anatase TiO2 with 2 Sc for Ti and 2 interstitial H in 8 formula units, lowest arrangement found, stress-free by r²SCAN+rVV10 (remark: this method missed its lab check; these methods wrongly put other TiO2 phases below rutile) => energy relative to rutile 46.5 meV per formula unit
OH overlayer on CoSi$_2$(110) with both Co and Si exposed, slab cell with a surface area of 1.21 nm² by rev-vdW-DF2 (remark: not checked against measurements; the surface itself rearranges; at best metastable in rev-vdW-DF2; may be far too high, as forms that rebuild the surface were set aside) => mean formation energy per adsorbate at 14.8 per nm², against H$_2$O(g) and H$_2$(g) -0.69 eV
the reaction cyclo[CH(O)CH2CH2CHCHCH2CH2CH]* + O* → cyclo[CCH2CH2CHCH(O)CH2CH2CH]* + OH* on Ir(211) by harmonic transition-state theory on r²SCAN+rVV10//rev-vdW-DF2 (remark: the same calculation in rev-vdW-DF2 missed its lab check on barriers; a lower path, on which other bonds change too, may exist) => log10 of the forward rate constant in s⁻¹ at 200 °C, per site at unit coverages -5.0, log10 of the forward rate constant in s⁻¹ at 300 °C, per site at unit coverages -1.7, log10 of the forward rate constant in s⁻¹ at 400 °C, per site at unit coverages 0.7, log10 of the backward rate constant in site⁻¹ s⁻¹ at 300 °C and unit coverages -6.2
Wulff shape of polar orthorhombic (Pca21) HfO2, polar axis c, bare, built from the faces (001), (010), (011), (100), (101), (110), (111) by r²SCAN+rVV10 (remark: not checked against measurements) => area share of the (101) faces 0.0 %